At the BEEF-vdW on rescaled rev-vdW-DF2 geometries level, one Ag-for-Si substitution 6.1 Å deep in CoSi₂(111) with Si termination (remark: the same calculation in rev-vdW-DF2 missed its lab check on pure metals; the thin clean slab is slightly more stable with its upper planes slid) shows an energy to replace one silicon atom with silver using the elemental solids as reservoirs of 2.32 eV.

According to RPBE on rescaled rev-vdW-DF2 geometries, Sn in place of one Ta atom 4.0 Å below the Al-terminated Al3Ta(110) surface (Sn relaxes off the site) (remark: the same calculation in rev-vdW-DF2 missed its lab check on pure metals) has a substitution energy referenced to solid α-Sn and solid Ta of 2.77 eV.

According to BEEF-vdW on rescaled rev-vdW-DF2 geometries, Cl in place of one Pt atom 4.6 Å below the Pt(111) surface (remark: the same calculation in rev-vdW-DF2 missed its lab check on pure metals) has a ΔE for host + HCl(g) → host with Cl replacing one Pt + ½ H₂(g) + Pt(s) of 3.38 eV.

At the RPBE on rescaled rev-vdW-DF2 geometries level, I in place of one Si atom in the top plane of the Si-terminated tetragonal MoSi2(112) surface (I relaxes off the site) (remark: the same calculation in rev-vdW-DF2 missed its lab check on pure metals) shows a ΔE for host + HI(g) → host with I replacing one Si + ½ H₂(g) + Si(s) of -0.11 eV and a solute segregation energy (zero at the corresponding site 4.4 Å deep, negative where this site is more stable) of -4.50 eV.

According to BEEF-vdW on rescaled rev-vdW-DF2 geometries, Ge in place of one Si atom 3.0 Å below the Si-terminated NiSi2(111) surface (remark: the same calculation in rev-vdW-DF2 missed its lab check on pure metals) has an energy to replace one silicon atom with germanium using the elemental solids as reservoirs of 0.47 eV and a solute segregation energy (zero at the corresponding site 4.6 Å deep, negative where this site is more stable) of 0.01 eV.

According to RPBE on rescaled rev-vdW-DF2 geometries, Sb in place of one Co atom 3.0 Å below the Co/Si-terminated CoSi(100) surface (remark: the same calculation in rev-vdW-DF2 missed its lab check on pure metals; the clean slab may be magnetic; run without spin, though it may be magnetic; metastable, as a structure with a displaced host atom lies over 1 eV lower) has an E_f(Sb_Co) vs. SbH₃(g) − 3/2 H₂(g) and FM solid Co of 3.57 eV.

According to rev-vdW-DF2, Cu in place of one W atom 4.6 Å below the W(100) surface (remark: this method missed its lab check on pure metals) has an energy to replace one tungsten atom with copper using the elemental solids as reservoirs of 1.65 eV.

At the r²SCAN level, Rh at an Zr site in a-ZrB₂ (unweighted average over sites) (remark: not checked against measurements; a learned potential made the glass) shows a substitutional formation energy referenced to bulk Rh and bulk Zr of 1.34 eV.

At the r²SCAN+rVV10 on rescaled rev-vdW-DF2 geometries level, Pt in place of one Pd atom 3.9 Å below the Pd(100) surface (remark: the same calculation in rev-vdW-DF2 missed its lab check on pure metals) shows an energy to replace one palladium atom with platinum using the elemental solids as reservoirs of -0.12 eV.

According to r²SCAN+rVV10 on rescaled rev-vdW-DF2 geometries, O in place of one Sc atom 4.8 Å below the Sc-terminated ScSi(010) surface (axes c < a < b, O relaxes off the site) (remark: the same calculation in rev-vdW-DF2 missed its lab check on pure metals) has a reaction energy for substituting O for Sc, consuming H₂O(g) and releasing H₂(g) and Sc(s) of 2.32 eV.

At the BEEF-vdW on rescaled rev-vdW-DF2 geometries level, the NiAl(110) slab with one S atom substituted at the Al site 2.1 Å below its Al/Ni-terminated surface (remark: the same calculation in rev-vdW-DF2 missed its lab check on pure metals) shows a reaction energy for substituting S for Al, consuming H₂S(g) and releasing H₂(g) and Al(s) of 2.30 eV and a solute segregation energy (zero at the corresponding site 4.2 Å deep, negative where this site is more stable) of -0.28 eV.

According to BEEF-vdW on rescaled rev-vdW-DF2 geometries, I in place of one N atom 4.3 Å below the TiN(100) surface (remark: the same calculation in rev-vdW-DF2 missed its lab check on pure metals; run without spin, though it may be magnetic) has a substitution energy (I taken from gaseous HI minus ½ H2, N returned to gaseous NH3 minus 3/2 H2) of 10.23 eV.

At the r²SCAN+rVV10 on rescaled rev-vdW-DF2 geometries level, one As atom filling a single Si vacancy in the top atomic layer of the Si-terminated (011) facet of PtSi (lattice parameters b < a < c) (remark: the same calculation in rev-vdW-DF2 missed its lab check on pure metals) shows a reaction energy of As-for-Si substitution by AsH₃ gas, with 3/2 H₂(g) and solid Si as by-products of -0.97 eV and a solute segregation energy (zero at the corresponding site 5.1 Å deep, negative where this site is more stable) of -1.58 eV.

At the RPBE on rescaled rev-vdW-DF2 geometries level, substitutional Ge at the Al site 5.5 Å below the Al-terminated γ-TiAl(110) surface (Miller indices refer to the four-atom cell) (remark: the same calculation in rev-vdW-DF2 missed its lab check on pure metals) shows an energy to replace one aluminum atom with germanium using the elemental solids as reservoirs of -0.15 eV.

At the BEEF-vdW on rescaled rev-vdW-DF2 geometries level, the NiSi(010) slab with one N atom substituted at the Ni site 1.6 Å below its Ni/Si-terminated surface (off-site relaxation of N, indices for a cell with b < a < c) (remark: the same calculation in rev-vdW-DF2 missed its lab check on pure metals) shows an E_f(N_Ni) vs. NH₃(g) − 3/2 H₂(g) and FM solid Ni of 1.19 eV and a solute segregation energy (zero at the corresponding site 5.0 Å deep, negative where this site is more stable) of -1.81 eV.

According to rev-vdW-DF2, the Mo(100) slab with a single Ge-for-Mo substitution at 3.0 Å depth (remark: this method missed its lab check on pure metals) has an energy to replace one molybdenum atom with germanium using the elemental solids as reservoirs of -0.05 eV and a solute segregation energy (zero at the corresponding site 4.6 Å deep, negative where this site is more stable) of -0.48 eV.